{"compound": "Cs2AgBi", "space_group": "Cmcm", "method": "hybrid DFT (HSE06)", "computed band gap Eg [eV]": 1.45}
{"compound": "Co2PoI5", "space_group": "P1", "method": "hybrid DFT (HSE06)", "computed band gap Eg [eV]": 1.20}